Simulation summary

With DFT (PBEsol), we obtain for a neutral Mg-on-Zn antisite in MgLaZn2In (I-4m2) (25-atom cell, from the pure elements) a defect formation enthalpy ΔHf of 0.7 eV.